Compound	System	Theory	Remark	Result
trimethylsilylated α-cristobalite SiO$_{2}$(101) (2.4 OSiMe3/nm², 2.4 OH/nm²)	band of the C-H stretch of CH3 bonded to Si (one mode per cell) at the reacting site after the step O-H* + HfCl4 → O-HfCl3* + HCl, in-plane cell area of 1.6 nm²	DFT-PBEsol	not checked against measurements; one of several forms of this termination; the product may have lower forms; rough, from few k-points	sum of the two in-plane components of the infrared intensity per cell 5.8 km/mol
a-InGaZnO$_{4}$ surface at a coverage of 6.9 OH/nm²	band of the O-H stretch of OH bonded to Ga and In (one mode per cell) at the reacting site before the step O-H* + TiCl4 → O-TiCl3* + HCl, in-plane cell area of 1.2 nm²	rev-vdW-DF2	not checked against measurements; one small patch, and a learned potential made the glass	per-cell infrared absorption intensity for light polarized normal to the surface 11 km/mol
Si(100)-(2×1), with one NH2 and one H on each dimer, and every NH2 on the same side of the row	band of the wag of NH2 bonded to Hf and Si (mixed with the C-C stretch of CH3 bonded to C; N-C stretch of CH2 bonded to C and N; one mode per cell) at the reacting site after the step N-H* + Hf(NEtMe)4 → N-Hf(NEtMe)3* + HNEtMe, 1.2 nm² cell	rev-vdW-DF2	not checked against measurements; the product may have lower forms	per-cell infrared absorption intensity for light polarized normal to the surface 51 km/mol